r2SCAN meta-GGA predicts that ordered Ta0.5Nb0.5N in P-3m1, trigonal (+0.75% biaxial strain in the (11-20) plane) has an electronic density of states near the Fermi level (within about 0.2 eV) of 0.249 states/eV per atom, a strain energy Es of 2.206 meV atom⁻¹ and an average in-plane normal stress (+ tensile, − compressive) of 4.667 GPa.